When Ta(NtBu)(NEt2)3 adsorbed on a free monolayer of MoS2 (associative (non-dissociative) adsorption at 0.72 nm⁻²) is calculated with r2SCAN+rVV10, the minimum non-bonding separation of adsorbate H from surface S is 2.72 Å and the maximum adsorption-induced Ta–N bond length change is -0.013 Å.